Task: estimate the one-shot HSE06 on r2SCAN+rVV10 orbitals and geometries result for a free-standing (-111) slab of monoclinic (P21/c) Hf0.5Zr0.5O2 with 6 cation layers (Hf and Zr in alternate planes, bare, doped with 2 Y for Hf and 1 O vacancy per 44 Å² cell, dopants in the outermost cation layer) (remark: not checked against measurements; the k-mesh can miss a band edge).
Answer: E_vac − E_VBM at the surface closest to the dopants 6.46 eV, far-side ionization potential (IP) 7.59 eV, electron affinity Eea of the film face nearer the dopant atoms 1.45 eV, electron affinity (EA) at the face farther from the dopants 2.57 eV and calculated bandgap (counting any surface states) 5.02 eV

Q: What does r2SCAN-D4//ωB97X-D3(BJ) give for gaseous AuI2 (name: gold diiodide) (remark: not checked against measurements)?
A: The vertical ionization energy is 8.75 eV.

Q: What does HSE06 ΔSCF on r2SCAN geometries give for an O atom (of a hydroxyl; neighbours In at 2.10 Å (which has 5 O), In at 2.17 Å (5 O), In at 2.27 Å (6 O); H at 0.997 Å; 1.0 Å from the defect) at interstitial H (charge +1; as a hydroxyl; nearest metals In at 2.4 Å, In at 2.5 Å, Ga at 2.6 Å, In at 2.8 Å and In at 3.0 Å) in amorphous indium gallium zinc oxide with an atomic ratio of In:Ga:Zn = 2:1:1 (remark: a learned potential made the glass; without the cell's charged background, about 0.2 eV higher per unit of positive charge)?
A: The oxygen 1s core-level binding energy minus its mean value in the film without defects is 1.84 eV.

Q: What does rev-vdW-DF2//r2SCAN+rVV10 give for the reaction Mo(cht)(CO)3 → Mo(cht)(CO)2* + CO* (Mo(cht)(CO)3 = tricarbonyl(cycloheptatriene)molybdenum) on Cu(111) (clean surface) (supercell area of 0.88 nm²) (remark: not checked against measurements)?
A: The energy change from isolated reactants to adsorbed products, surface annealed is -1.35 eV.

Q: What does hybrid DFT (HSE06) give for a C dangling bond (backed by three Si, a C adatom over a second-layer C) near the interface of nitrided SiO2 on the polar faces of 4H-SiC (0.4 Å into the amorphous SiO2 from interface 1, the Si face, (0001), of 4H-SiC against nitrided SiO2) (remark: one site in one model)?
A: The integrated spin density in charge state -1 is 0.00 Bohr magnetons, the shortest bond length of the C atom, to Si, charge state -1 is 2.003 Å and the intrinsic atomic orbital (IAO) partial charge of C in charge state -1 is -0.94 e.

Task: estimate the ωB97M-V/SMD//B3LYP-D4 result for the aqueous cleavage of the Ge-H bond of GeH(GeH3)2-H (a cluster model of germanium) by HF2⁻ (4 further explicit waters, etchant at 1 mol/L, direct path with no adduct) (remark: this method missed its lab check; ωB97M-V's barriers for Ge and SiGe are far above those from measured etch rates).
Answer: ΔE‡_elec(gas) contribution to ΔG‡ (25 °C) 71.9 kJ/mol, continuum solvation contribution to ΔG‡ at 25 °C 14.7 kJ/mol, vibrational zero-point term in the activation Gibbs energy at T = 25 °C -2.8 kJ/mol, thermal enthalpy contribution to ΔG‡ at 25 °C 4.6 kJ/mol and −TΔS‡ at 25 °C 44.6 kJ/mol

Task: estimate the spin-polarized r2SCAN+rVV10 on geometries relaxed without spin result for a shorted SrRuO3(001)/BaTiO3(001)/SrRuO3(001) MFM stack (tetragonal P4mm ferroelectric, SrO electrode termination) (17 cation-containing layers, TiO2 facing the electrodes, film at -2% equibiaxial strain, cubic SrRuO3 perovskite strained into registry with it, atomically abrupt, monodomain) (remark: the same calculation in r2SCAN+rVV10 missed its lab check; sensitive to spin; a band edge is near the Fermi level in r2SCAN+rVV10, so carriers may spill into the film; includes any change in the interface's bonding).
Answer: change in electron Schottky barrier height on polarization reversal (P away from minus toward the electrode) 1.09 eV

Task: estimate the HSE06 on r2SCAN geometries (VASP) result for substitutional Se on the As site at the (111) intrinsic stacking fault in cubic GaAs (F-43m) (defect charge of +1) (remark: not checked against measurements; uncertain by about 0.005 eV from the potential step across the fault).
Answer: dopant segregation energy at the site closest to the fault plane, taken from the side of the polar fault with the lower dopant energy, negative values meaning segregation is favored -0.021 eV

Q: What does harmonic transition-state theory on rev-vdW-DF2 give for the dissociation of adsorbed C2H4 into 2 adsorbed CH2 on Si-terminated IrSi(011) (lattice parameters b < a < c) (remark: this method missed its lab check on barriers)?
A: The log10(k1/s⁻¹), forward step, T = 200 °C is -2.7, the log10(k1/s⁻¹), forward step, T = 300 °C is 0.0, the log10(k1/s⁻¹), forward step, T = 400 °C is 2.0, the log10(k_rev/s⁻¹) at 300 °C, per site at unit coverages is 2.0 and the log10 of the reactive sticking coefficient at 300 °C is -7.3.

Task: estimate the ωB97X-D3(BJ) result for the bimolecular gas-phase exchange Si(OCH3)4 + BH3 → SiH(OCH3)3 + BH2OCH3.
Answer: length of the reacting Si–O bond in the first reactant 1.63 Å, Mayer bond index for the Si-O bond that reacts in the first reactant 1.21, atomic charge of Si in the first reactant from Hirshfeld population analysis 0.55 e, second reactant's reacting B–H bond length 1.20 Å, B–H Mayer bond order in the second reactant (reacting bond) 0.98 and B Hirshfeld charge (reactant 2) 0.18 e

Q: What does rev-vdW-DF2//r2SCAN+rVV10 give for HBr adsorbed on amorphous SiO2 with 4.1 Si-CH3 per nm² (coverage 0.69 per nm², intact) (remark: not checked against measurements; one small patch, and a learned potential made the glass)?
A: The adsorption energy, negative when adsorption is favourable is -0.35 eV.

Task: estimate the RPBE + defect scattering theory result for Al incorporated on the Si sublattice (Al_{Si}) in cubic Mo3Si (Pm-3n) (remark: not checked against measurements).
Answer: dilute-limit defect resistivity per at.% 0.537 μΩ cm per at.%

Task: estimate the ωB97M-V//ωB97X-D3(BJ) result for the gas-phase reaction Hf(CH3O)(MeCp)2(CH3) + cyclo[NHSiH2NHSiH2] → Hf(NHSiH2NHSiH2OCH3)(MeCp)2(CH3) (second reactant: a molecular model of a silazane ring of two Si; surface modeled: silicon nitride) (remark: not checked against measurements; a structure keeps a stray imaginary mode).
Answer: enthalpy change from reactants to products at 298 K -102.7 kJ/mol, ΔG of reaction at 100 °C and 1 bar -28.9 kJ/mol, ΔG of reaction at 200 °C and 1 bar -8.6 kJ/mol, ΔG of reaction at 300 °C and 1 bar 11.6 kJ/mol and ΔG of reaction at 400 °C and 1 bar 31.7 kJ/mol

Q: What does r2SCAN+rVV10 give for monoclinic (P21/c) ZrO2 with Ge on 12.5% of the cation sites, with the dopants clustered on neighbouring sites (stress-free, Zr28Ge4O64 cell) (remark: not checked against measurements; the monoclinic phase is strongly distorted)?
A: The BH is 203 GPa and the arithmetic mean of the Voigt and Reuss shear moduli is 84 GPa.

Task: estimate the scalar-relativistic r2SCAN result for an isolated pair of neutral Al and Zr atoms (lowest electronic state found, the interaction energy over the bare nuclei's repulsion) (remark: not checked against measurements).
Answer: ratio of the interatomic potential to the unscreened nuclear Coulomb repulsion at 0.5 Å 0.0703, ratio of the interatomic potential to the unscreened nuclear Coulomb repulsion at 0.6 Å 0.0471, ratio of the interatomic potential to the unscreened nuclear Coulomb repulsion at 0.7 Å 0.0331 and ratio of the interatomic potential to the unscreened nuclear Coulomb repulsion at 0.8 Å 0.0246

Task: estimate the DFT (r2SCAN) result for an H atom (neighbours Ga at 1.53 Å (which has 3 O); nearest O at 2.40 and 2.64 Å) at interstitial H (charge -1; as H on metal; nearest metals Ga at 1.5 Å, In at 3.0 Å, Ga at 3.2 Å, Ga at 3.4 Å and Ga at 3.5 Å) in reduced-density amorphous InGaZnO4 (ρ = 4.75 g cm⁻³) (remark: such values missed their lab check, which had only other elements; a learned potential made the glass; usually not the lowest form at this charge).
Answer: nuclear quadrupole coupling constant C_Q of ²H 0.077 MHz and electric-field-gradient (EFG) asymmetry η 0.04

Q: What does optB86b-vdW on r2SCAN geometries give for Ag impurity in trigonal W2C (P-31m) (rich limits from the elemental reference phases or the onset of spontaneous vacancy formation, neglecting secondary compound phases) (remark: the same calculation in r2SCAN missed its lab check)?
A: The activation energy for W-vacancy-mediated diffusion at equilibrium under W-rich conditions, referenced to the most stable site is 4.47 eV and the C-rich equilibrium activation enthalpy of diffusion via V_W, with its most stable site as the zero of energy is 4.39 eV.

Task: estimate the r2SCAN-D4//ωB97X-D3(BJ) result for the gas-phase ion-pair formation e⁻ + AlF3(PMe3) → AlF3⁻ + PMe3⁺ + e⁻ (remark: not checked against measurements).
Answer: 0 K thermochemical threshold energy 8.05 eV

Q: What does DFT (r2SCAN) give for polar orthorhombic (Pca21) HfO2 with Ti on 6.25% of the cation sites (clamped to the polar phase's (001) plane at -3% biaxial strain, in its own lowest orientation, one quasi-random Hf30Ti2O64 cell) (remark: not checked against measurements)?
A: The total energy difference with respect to the Pca2_1 ferroelectric film is -60.0 meV per formula unit.

Task: estimate the DD-r2SCAN result for a N vacancy (V_{N}) in cubic BN (F-43m) (most favourable atomic arrangement for each defect charge) (remark: not checked against measurements).
Answer: V_rel (q = +1, EF = VBM) -0.8 Å3, trace of the relaxation volume tensor for q = +1, EF at the CBM -0.2 Å3, change in formation energy per unit tensile biaxial strain in the (001) plane for charge state +1 with the Fermi level at the valence band maximum 33 meV/% and strain coefficient of the formation energy for uniaxial stress along [110], tension positive, charge state q = +1, EF = VBM 17 meV/%

Q: What does DFT (PBEsol) give for the band of the twist of NH2 bonded to Al and N (mixed with the rock of NH2 bonded to Al and N; one mode per cell) at the reacting site after the step N2H4(g) → N2H3* + H* (at two bonded surface atoms (bare Al and bare N)) on clean AlN(10-10) (simulation cell of 1.2 nm²) (remark: the product may have lower forms)?
A: The ν̃_harm is 1230 cm-1.

Task: estimate the DD-PBE0 result for interstitial F in amorphous In-Zn oxide (In:Zn = 1:2) (at a site where it rests at charge -1 as a fluoride ion, with F bonded to Zn at 2.03 Å, In at 2.33 Å, In at 2.36 Å, Fermi level at the conduction band minimum, against ½F2) (remark: a learned potential made the glass; not checked against measurements; one site in one model).
Answer: E_form, charge state -1 -3.12 eV

Task: estimate the r2SCAN on r2SCAN+rVV10 geometries result for one Ne atom in hydrogenated a-SiCN containing 21 atom % H (Si46N32C26H28 supercell) (site: bottleneck of one cell, ring atoms: 8 Si, 4 C, 4 N, center to nearest atom of undisturbed glass: 1.64 Å, closest contact: Ne–H 1.97 Å) (remark: not checked against measurements; the glass is a bond-switching model; the top is approximate, as no saddle converged).
Answer: permeation barrier (highest point on the lowest-barrier path through the glass, relative to the free gas) 0.82 eV and Ea for diffusion (highest transition state on the easiest route through the glass vs. the most stable site) 0.88 eV

Task: estimate the DFT (r2SCAN) result for N hopping between interstitial positions in hexagonal Hf (P63/mmc) (N in 3-fold Hf coordination at the rate-determining saddle point for three-dimensional diffusion).
Answer: lower local-mode energy ħω_⊥ of nitrogen transverse to the path (frozen host) 71 meV and higher vibrational energy ħω of N perpendicular to the migration path (host atoms fixed) 89 meV

Q: What does DFT (PBEsol) give for an interstitial Ga atom (Ga_{i}) in hafnon (HfSiO4) (at the energy minimum of the migration path) (remark: not checked against measurements)?
A: The V_rel (q = +1, EF = VBM) is 11.4 Å3 and the trace of the relaxation volume tensor for q = +1, EF at the CBM is 15.0 Å3.

Q: What does rev-vdW-DF2 give for the HfCl4 molecule adsorbed on the bare (001) facet of W2N in the tetragonal β-Mo2N structure (coverage 0.68 × 10¹⁴ cm⁻², molecular state) (remark: the same calculation in r2SCAN+rVV10 missed its lab check; the surface is metastable, as it has a lower form)?
A: The adsorption energy, negative when adsorption is favourable is -4.14 eV.

Q: What does DFT (PBEsol) give for Sb incorporated on the Al sublattice (Sb_{Al}) in B2 AlRu (Pm-3m) (remark: not checked against measurements)?
A: The change in defect formation energy at -1.5% volumetric strain under hydrostatic deformation is 127 meV, the change in defect formation energy at +1.5% volumetric strain under hydrostatic deformation is -120 meV, the strain-induced change in formation energy, (001) biaxial strain of -2% is 207 meV, the strain-induced change in formation energy, (001) biaxial strain of +2% is -140 meV, the ΔE^f (σ ∥ [100], ε = -1%) is 33 meV and the ΔE^f (σ ∥ [100], ε = +1%) is -26 meV.

Task: estimate the ωB97X-D3(BJ) result for gaseous NCO⁻ (singlet, anion of: the neutral radical of the isocyanato ligand).
Answer: harmonic wavenumber of normal mode 1 of 4 in order of increasing frequency 656 cm-1, harmonic wavenumber of normal mode 2 of 4 in order of increasing frequency 656 cm-1, harmonic wavenumber of normal mode 3 of 4 in order of increasing frequency 1272 cm-1 and harmonic wavenumber of normal mode 4 of 4 in order of increasing frequency 2229 cm-1

Q: What does optB88-vdW//rev-vdW-DF2 give for the reaction Ni(EtCp)2* → Ni(cyclo[C(CHCH3)CHCHCHCH])(EtCp)* + H* on Al/Ni-terminated NiAl(110) (remark: this method puts whole depositions too far uphill)?
A: The energy of reaction with all species adsorbed separately is -0.17 eV.

Q: What does rev-vdW-DF2 give for cyclic C(CH)CHCHCHCH adsorbed on the Ir(111) surface?
A: The minimum adsorbate–surface C–Ir distance is 2.00 Å and the longest carbon-carbon bond length in the adsorbate is 1.49 Å.

Task: estimate the RPBE + dilute-defect thermodynamics result for a Si vacancy (V_{Si}) in orthorhombic ScSi (Cmcm) (remark: not checked against measurements; it's magnetic in only some functionals).
Answer: effective E_f of the defect in stoichiometric material at low T 1.94 eV

Q: What does DFT (PBEsol) give for tetragonal (P42/nmc) Hf0.5Zr0.5O2 with Sc on 6.25% of the cation sites and compensating vacancies on 1.56% of the O sites (clamped to the polar phase's (001) plane at -3% biaxial strain, in its own lowest orientation, one quasi-random Hf15Zr15Sc2O63 cell) (remark: not checked against measurements)?
A: The shortest edge length of the pseudo-cubic unit cell is 4.883 Å, the second-longest pseudocubic lattice parameter is 5.076 Å and the longest pseudocubic lattice constant is 5.194 Å.